Computed values

SG4 run on In2AlNAs2 (11-20) [P3m1], 3.9 Å slab finished: E_vac − E_CBM = 3.62 eV
PET-MAD-S 1.6 (machine-learned potential) run on SrRuSn3 [I4mm], Ga on the Sn site (Ga_Sn) (6-fold site), 1 out of 15 finished: substitutional energy = -0.03 eV
DFT (r2SCAN) run on B2 YbZn finished: unit cell dimension a = 3.544 Å; vs experiment: a = 3.629 Å (CsCl type, 298 K)
DFT (PBEsol) run on K2PbHfSe4 [P2/m], neutral missing K atom (v_K) (site 1 of 2), 32-atom supercell, elemental reference states finished: defect formation enthalpy ΔH_f = 2.13 eV
hybrid DFT (HSE06) run on Ti3Pd5 [P4/mmm], Hf on the Pd site (Hf_Pd) (next to 9 Pd and 5 Ti), 1 out of 20 finished: substitutional energy = 2.14 eV
DFT (LDA) run on SrAuAs (11-20) [P63/mmc], 8.9 Å slab finished: E_vac − E_CBM = 3.34 eV
DFT (r2SCAN) run on Fe6AlGe [P-6m2], Mn substituting for Fe (site 1 of 2), 1 in 18 finished: unit cell dimension a = 5.230 Å, lattice parameter c = 4.234 Å, doped-site bond distance d_avg, averaged over the 12 nearest neighbours = 2.611 Å, relative change in volume per atom = 0.854 %
hybrid DFT (HSE06) run on Mo2Ru3Co3 [P-6m2] finished: density of electronic states g(E) within roughly 0.4 eV on either side of the Fermi level = 0.452 states/eV per atom
r²SCAN+rVV10 run on ZrTiNi2Ge2 (11-20) [R3m], 6.0 Å slab finished: workfunction = 4.17 eV
DFT (PBEsol) run on magnesium tetraboride [Pnma], Br on the B site (Br_B) (5-fold site), 1 out of 32 finished: substitutional energy = 5.10 eV
DFT (r2SCAN) run on SrCo2Ga2 (100) [P4/nmm], 8.3 Å slab (remark: doubtful: it includes the strain energy of another functional's geometry) finished: surface energy σ = 1.02 J m-2
DFT (r2SCAN) run on Ti4NbRu5 [P4/mmm], (110) surface, 4.3 Å film finished: surface energy σ = 2.48 J m-2
hybrid DFT (HSE06) run on AgPt3Au4Al8 [P1] finished: density of electronic states g(E) within roughly 0.4 eV on either side of the Fermi level = 0.159 states/eV per atom
DFT (r2SCAN) run on Bi2Al4O9 [Pbam], H substituting for O (site 3 of 4), 1 in 18 finished: calculated largest gap near E_F = 2.986 eV, calculated energy gap between occupied and unoccupied states = 0.000 eV
TASK run on Th2S2SeH2 [R-3m], sheet, thickness 1 layer finished: E_vac − E_VBM = 7.67 eV
DFT (LDA) run on MnAuSe4 [P2/m], Cd substituting for Mn, 12.5% Cd finished: density of electronic states g(E) within roughly 0.4 eV on either side of the Fermi level = 0.419 states/eV per atom, spin polarization ratio near the Fermi energy = -40.10 %, total spin magnetic moment of the cell = 14.78 Bohr magnetons, highest spin magnetic moment among all atomic sites = 2.323 Bohr magnetons
hybrid DFT (HSE06) run on WRh2Cu [I4/mmm] finished: density of electronic states g(E) within roughly 0.2 eV on either side of the Fermi level = 0.353 states/eV per atom, average v_F = 6.950 10⁵ m/s
mBEEF run on Ag4Al3 [I4mm], Pb substituting for Al (site 1 of 3), 1 in 15 finished: density of electronic states g(E) within roughly 0.4 eV on either side of the Fermi level = 0.324 states/eV per atom
WC run on LaRhPdSbAs, (100) film, approximately 9 Å thick, indexed in the unit cell of the ordered structure finished: density of electronic states g(E) within roughly 0.2 eV on either side of the Fermi level = 0.603 states/eV per atom
DFT (r2SCAN) run on RbK2Bi [P-6m2] (remark: doubtful) finished: hole effective mass (harmonic mean over directions) = 1.553 m0
DFT (PBEsol) run on Hf2Zr2C3 [P-1] (remark: doubtful: it relaxed to a cell whose proportions differ from the given one's by over 8%) finished: density of electronic states g(E) within roughly 0.2 eV on either side of the Fermi level = 0.338 states/eV per atom, VRH shear modulus G = 135.8 GPa, Hill Young's modulus E_H = 328.1 GPa, Poisson's ratio (Hill) = 0.208, polycrystalline longitudinal elastic wave velocity v_l = 6.199 km/s, polycrystalline shear wave velocity = 3.765 km/s
DFT (r2SCAN) run on Ti2FeCoSb2 [I-42d], neutral missing Sb atom (v_Sb), supercell size: 24 atoms (remark: doubtful) finished: density of electronic states g(E) within roughly 0.4 eV on either side of the Fermi level = 0.297 states/eV per atom, spin polarization ratio near the Fermi energy = -53.26 %, total spin magnetic moment of the cell = 2.999 Bohr magnetons, highest spin magnetic moment among all atomic sites = 2.556 Bohr magnetons
hybrid DFT (HSE06) run on cadmium silicon diphosphide chalcopyrite, Cu on the Cd site (Cu_Cd), 1 out of 8 finished: calculated largest gap near E_F = 1.769 eV, calculated energy gap between occupied and unoccupied states = 0.000 eV; vs experiment: undoped CdSiP2 (chalcopyrite, I-42d): band gap = 2.2 eV (298 K)
DFT (LDA) run on Sc2GeTe [R3m], Sb substituting for Te, 1 in 7 finished: density of electronic states g(E) within roughly 0.4 eV on either side of the Fermi level = 0.441 states/eV per atom
DFT (PBEsol) run on SiGe [R3], Al substituting for Ge (next to 2 Ge and 2 Si), 1 in 16 finished: density of electronic states g(E) within roughly 0.4 eV on either side of the Fermi level = 0.155 states/eV per atom
DFT (PBEsol) run on Cu2HgSnSe2Te2 [Fmm2] finished: average volume per atom = 26.8 Å^3/atom
DFT (r2SCAN) run on Sc3Ti2TaN6 [C2/m], neutral missing Sc atom (v_Sc) (site 2 of 2), 36-atom supercell, elemental reference states finished: defect formation enthalpy ΔH_f = 3.64 eV
r²SCAN+D3(BJ) run on Hf2Zr2S3Se5 [Pm], Ti on the Zr site (Ti_Zr) (next to 1 S and 5 Se), 1 out of 4 finished: substitutional energy = 0.96 eV
mBEEF run on Ca3CoMnO6 [R-3c] finished: net magnetization = 0.55 μB/atom
DFT (PBEsol) run on CdSnSiO5 [C2/c], neutral missing Si atom (v_Si), supercell size: 48 atoms finished: total spin magnetic moment of the cell = 2 Bohr magnetons, highest spin magnetic moment among all atomic sites = 0.389 Bohr magnetons
DFT (PBEsol) run on monoclinic nickel tungsten oxide (110), 3.5 Å slab (remark: not the ground state) finished: average distance from each atom to its closest neighbor = 1.878 Å, height difference between the highest and lowest nuclei in the film = 2.325 Å, shortest interatomic contact = 1.878 Å
hybrid DFT (HSE06) run on Y2CuGa, (110) film, t ≈ 7 Å, outermost Ga atoms replaced with In finished: calculated band-gap energy = 0.00 eV